Task: estimate the HSE06 result for NaCaInF6 (P3).
Answer: cell length a 5.927 angstrom, length of lattice vector c 3.480 angstrom, mass density 4.578 g/cm³, average nearest-neighbor distance 2.256 angstrom and average distance between Na and its 6 nearest neighbours 2.307 angstrom

Task: estimate the r²SCAN result for Ta2Al3 (Fdd2).
Answer: cell length a 9.144 angstrom, unit cell dimension b 13.20 angstrom, length of lattice vector c 5.306 angstrom, mass density 9.187 g/cm³, average nearest-neighbor distance 2.638 angstrom and minimum interatomic distance 2.595 angstrom

Task: estimate the r²SCAN result for VMoF6 (P4/mmm) (remark: doubtful: two programs disagree under PBEsol).
Answer: cell length a 5.631 angstrom, length of lattice vector c 3.991 angstrom, average nearest-neighbor distance 1.979 angstrom and average distance between V and its 6 nearest neighbours 1.978 angstrom

Task: estimate the r²SCAN result for Ti substituting for Sc (next to 1 Pd, 4 Rh and 3 Zn) in Sc4Rh2PdZn (R-3m) (1 in 16).
Answer: cell length a 4.592 angstrom, length of lattice vector c 22.61 angstrom, mean dopant–neighbour distance over the 8 closest atoms 2.712 angstrom and relative change in volume per atom -0.713 %